Computed values

| Compound | Space group | Method | Result |
|---|---|---|---|
| Ba8AgAu2N | Cmmm | r²SCAN | mean atomic volume 44.6 Å³ per atom |
| AcOBr | P4/nmm | r²SCAN | incompressibility 55 GPa |
| RbNp(AsO4)2 | R-3, rhombohedral | r2SCAN+U | mean atomic volume 17.5 Å³ per atom |
| gamma-germanium nitride | Fd-3m, cubic | r²SCAN | Pugh's ductility index (B/G) 1.36; longitudinal wave velocity 8.64 km s⁻¹; sound velocity v_T (shear mode) 5.26 km s⁻¹; mean sound velocity v_m 5.81 km s⁻¹; characteristic Debye temperature Θ 806 K; κ_L,min 2.3 W m⁻¹ K⁻¹ |
| Y-Ni-Pd compound YNiPd | Imma, orthorhombic | r²SCAN | ε_1 at 633 nm -8.1; ε_2 at 633 nm 29 |
| BiScIn2O6 (bismuth scandium indium oxide) | R3, rhombohedral | r²SCAN | m* of holes parallel to the (001) plane 3.5 m₀; effective hole mass along the crystallographic c axis 5.8 m₀ |
| Co-Rh-Ir compound CoRhIr2 | C2/m, monoclinic | r²SCAN | fractional change in magnetic moment per fractional change in volume 1.13; bulk modulus (K) 299 GPa |
| Ti-Rh-Ga compound TiRh5Ga2 | I4/mmm, tetragonal | r²SCAN | reflectance at a wavelength of 450 nm 67 %; reflectance at a wavelength of 550 nm 63 %; reflectance at a wavelength of 633 nm 62 %; reflectance at a wavelength of 650 nm 63 % |